How well do first-principles methods describe RbHSO4 (P21/c)?

Formation energy
- calculated, MACE-MPA-0 (machine-learned potential): -1.73 eV/atom
- calculated, DFT (r2SCAN): -1.664 eV/atom
- calculated, DFT (PBEsol): -1.672 eV/atom
- lab: -1145.2 kJ/mol, or -1.6956 eV/atom (formation enthalpy, 298 K)
- lab: -1145 kJ/mol, or -1.695 eV/atom (formation enthalpy, 298 K)
- lab: -1159 kJ/mol, or -1.716 eV/atom (formation enthalpy, single crystal, 298 K)
- lab: -277.37 kcal/mol, or -1.7183 eV/atom (formation enthalpy)

Density
- calculated, DFT (PBEsol): 2.958 g/cm³
- calculated, DFT (r2SCAN): 2.95 g/cm³
- lab: 2.892 g/cm³ (289 K)
- lab: 2.9 g/cm³ (monoclinic, 298 K)
- lab: 2.89 g/cm³ (298 K)

Static dielectric constant
- calculated, DFT (r2SCAN): 5.48
- lab: 8 (298 K, epsilon22 component, at 100 kHz)
- lab: 10 (298 K, eps33, at 100 kHz)